Computed values

LAK gives rutile TiO2 (P42/mnm, No. 136) an aggregate shear modulus of 112 GPa, a polycrystalline Young's modulus E of 289 GPa, a Poisson coefficient ν in the isotropic approximation of 0.289, an elastic stiffness constant C11 of 275 GPa, an elastic stiffness constant C12 of 201 GPa and an elastic stiffness constant C13 of 159 GPa. As measured, it has a shear modulus of 111.5 GPa (polycrystal, 298 K, density 4250 kg/m3, read from graph), a Young's modulus of 283 GPa (rutile, ceramic), a Poisson's ratio of 0.28 (296 K, purity 99.6%, sample density 4.01 g/cm3), a C11 of 270 GPa (rutile, single crystal), a C12 of 180.8 GPa (rutile, single crystal) and a C13 of 150 GPa (rutile).